La-Ag-In compound La5Ag2In (space group I4/mcm, No. 140), neutral vacant indium site, 32-atom supercell | DFT-r2SCAN | mean outward relaxation of the nearest neighbours around the defect -0.224 Å | largest host-atom relaxation distance 1.215 Å
Au-Cu-Ga compound Au3Cu7Ga4 (space group P-1, No. 2), neutral vacant gallium site (next to 3 Au and 7 Cu), 28-atom supercell | DFT-r2SCAN | mean outward relaxation of the nearest neighbours around the defect -0.094 Å | largest host-atom relaxation distance 0.724 Å
Cd3Hg3S5Se (space group P1, No. 1), neutral vacant cadmium site (site 3 of 3), 36-atom supercell | DFT-r2SCAN | mean outward relaxation of the nearest neighbours around the defect -0.120 Å | largest host-atom relaxation distance 0.188 Å
Zr3AlCN (space group P-3m1, No. 164), neutral vacant zirconium site (next to 3 C), 36-atom supercell | DFT-PBEsol | mean outward relaxation of the nearest neighbours around the defect 0.124 Å | largest host-atom relaxation distance 0.134 Å
V5Cr (space group Cmmm), neutral V vacancy (site 1 of 3), 24-atom cell | DFT-r2SCAN | mean outward relaxation of the nearest neighbours around the defect -0.091 Å | largest host-atom relaxation distance 0.138 Å
AgCuS6 (space group P-1), neutral Ag-on-Cu antisite, 32-atom cell | r2SCAN+D3(BJ) | mean outward relaxation of the nearest neighbours around the defect 0.185 Å | largest host-atom relaxation distance 0.190 Å
ordered Si0.5Ge0.5 (space group R3, No. 146), neutral vacant germanium site (site 3 of 4), 48-atom supercell | DFT-r2SCAN | mean outward relaxation of the nearest neighbours around the defect -0.268 Å | largest host-atom relaxation distance 0.336 Å
Ir-Zn-Ga compound Ir2Zn2Ga (space group P4/mbm, No. 127), neutral vacant zinc site, 30-atom supercell | DFT-r2SCAN | mean outward relaxation of the nearest neighbours around the defect -0.017 Å | largest host-atom relaxation distance 0.136 Å
NbMoNi2Al4 (space group P-4m2), neutral Al vacancy (next to 4 Al, 4 Nb and 4 Ni), 32-atom cell | DFT-r2SCAN | mean outward relaxation of the nearest neighbours around the defect -0.036 Å | largest host-atom relaxation distance 0.212 Å
Hf3Rh2Al3 (space group P-62m), neutral Rh-on-Hf antisite, 24-atom cell | DFT-r2SCAN | mean outward relaxation of the nearest neighbours around the defect -0.129 Å | largest host-atom relaxation distance 0.646 Å
ordered Hf0.75Zr0.25O2 (space group Pm, No. 6), neutral zirconium-on-hafnium antisite defect (site 3 of 3), 48-atom supercell | DFT-r2SCAN | mean outward relaxation of the nearest neighbours around the defect 0.007 Å | largest host-atom relaxation distance 0.018 Å
CuMn4GaSe8 (space group I-4m2), neutral Ga-on-Mn antisite, 28-atom cell | DFT-r2SCAN | mean outward relaxation of the nearest neighbours around the defect 0.006 Å | largest host-atom relaxation distance 0.022 Å
CdAt3 (space group C2, No. 5), neutral vacant astatine site (site 1 of 4), 32-atom supercell | DFT-r2SCAN | mean outward relaxation of the nearest neighbours around the defect -0.387 Å | largest host-atom relaxation distance 0.911 Å
Pd-Au-Ag compound PdAuAg6 (space group P-6m2, No. 187), neutral vacant silver site (site 2 of 2), 24-atom supercell | DFT-r2SCAN | mean outward relaxation of the nearest neighbours around the defect -0.032 Å | largest host-atom relaxation distance 0.090 Å
Mn-Pt compound Mn3Pt5 (space group P2/m, No. 10), neutral vacant manganese site (next to 2 Mn and 10 Pt), 32-atom supercell | DFT-PBEsol | mean outward relaxation of the nearest neighbours around the defect -0.021 Å | largest host-atom relaxation distance 0.058 Å
HfNi9Si2 (hafnium nickel silicide) (space group P4/mmm, No. 123), neutral vacant silicon site, 48-atom supercell | DFT-r2SCAN | mean outward relaxation of the nearest neighbours around the defect -0.003 Å | largest host-atom relaxation distance 0.084 Å
AgHg2GaSe4 (space group I-42m), neutral Hg vacancy, 32-atom cell | DFT-r2SCAN | mean outward relaxation of the nearest neighbours around the defect -0.262 Å | largest host-atom relaxation distance 0.416 Å
Zr-Au-In-Sn compound ZrAuInSn (space group Pmmm, No. 47), neutral zirconium-on-tin antisite defect, 32-atom supercell | DFT-r2SCAN | mean outward relaxation of the nearest neighbours around the defect -0.039 Å | largest host-atom relaxation distance 0.145 Å
MgLaNi2Ga2 (space group P-3m1), neutral Mg-on-Ni antisite, 24-atom cell | DFT-r2SCAN | mean outward relaxation of the nearest neighbours around the defect 0.113 Å | largest host-atom relaxation distance 0.191 Å
Hf-Rh-Sn compound Hf6RhSn2 (space group P-62m, No. 189), neutral vacant tin site, 27-atom supercell | DFT-r2SCAN | mean outward relaxation of the nearest neighbours around the defect -0.135 Å | largest host-atom relaxation distance 0.252 Å
Hf3Ti2VN6 (space group P3m1), neutral Ti vacancy (site 2 of 2), 48-atom cell | DFT-r2SCAN | mean outward relaxation of the nearest neighbours around the defect 0.068 Å | largest host-atom relaxation distance 0.231 Å
SrCoZnP (space group P4/nmm), neutral Zn-on-Co antisite, 32-atom cell | DFT-r2SCAN | mean outward relaxation of the nearest neighbours around the defect 0.143 Å | largest host-atom relaxation distance 0.149 Å
W2RhAl5 (space group P4/mmm), neutral Al vacancy (next to 8 Al and 4 W), 32-atom cell | DFT-r2SCAN | mean outward relaxation of the nearest neighbours around the defect -0.028 Å | largest host-atom relaxation distance 0.080 Å
Al6PAs3Sb2 (space group P3m1, No. 156), neutral vacant arsenic site (site 1 of 3), 48-atom supercell | DFT-r2SCAN | mean outward relaxation of the nearest neighbours around the defect -0.397 Å | largest host-atom relaxation distance 1.171 Å
In4GaAlSb6 (indium gallium aluminum antimonide) (space group P3m1, No. 156), neutral vacant indium site (site 1 of 4), 36-atom supercell | DFT-r2SCAN | mean outward relaxation of the nearest neighbours around the defect -0.363 Å | largest host-atom relaxation distance 0.410 Å
Ca2ZnSn (space group P4/mmm), neutral Sn-on-Zn antisite, 32-atom cell | DFT-r2SCAN | mean outward relaxation of the nearest neighbours around the defect 0.028 Å | largest host-atom relaxation distance 0.100 Å
ordered Mg0.5Hg0.5Se0.5Te0.5 (space group Pmm2, No. 25), neutral vacant magnesium site, 32-atom supercell | DFT-r2SCAN | mean outward relaxation of the nearest neighbours around the defect -0.208 Å | largest host-atom relaxation distance 0.326 Å
Cr2MoVO6 (chromium molybdenum vanadium oxide) (space group R3, No. 146), neutral vacant vanadium site, 40-atom supercell | DFT-PBEsol | mean outward relaxation of the nearest neighbours around the defect 0.101 Å | largest host-atom relaxation distance 0.218 Å
Rh14CuAl (space group P4/mmm), neutral Rh vacancy (site 3 of 5), 32-atom cell | DFT-r2SCAN | mean outward relaxation of the nearest neighbours around the defect -0.026 Å | largest host-atom relaxation distance 0.037 Å
Ca2Cu4GeAs3 (space group P-4m2), neutral As vacancy (5-fold site), 30-atom cell | DFT-r2SCAN | mean outward relaxation of the nearest neighbours around the defect -0.130 Å | largest host-atom relaxation distance 0.219 Å
Ba2CaCu2ZnO6 (space group P4/mmm, No. 123), neutral vacant oxygen site (5-fold site), 48-atom supercell | DFT-r2SCAN | mean outward relaxation of the nearest neighbours around the defect -0.013 Å | largest host-atom relaxation distance 0.083 Å
Zr-Ga-Sn compound Zr5GaSn2 (space group C2/c, No. 15), neutral vacant zirconium site (6-fold site), 32-atom supercell | DFT-r2SCAN | mean outward relaxation of the nearest neighbours around the defect -0.126 Å | largest host-atom relaxation distance 0.235 Å